Calculated properties

compound	symmetry	functional	result
ScMo3 (111)	Fm-3m	DFT (r2SCAN)	specific surface energy 2.30 J/m^2
CsCaYTe3	P21/m	r²SCAN+rVV10	enthalpy of formation -1.73 eV atom⁻¹
YAu3	Pmmn	DFT (r2SCAN)	density ρ 14.23 g cm⁻³; E_compound − E_competing phases -27 meV per atom; energy of cohesion 4.36 eV atom⁻¹; electronic density of states at the Fermi level N(E_F) 0.32 per eV per atom
Ni3Al2Si3	R3m	DFT (r2SCAN)	enthalpy of formation -0.49 eV atom⁻¹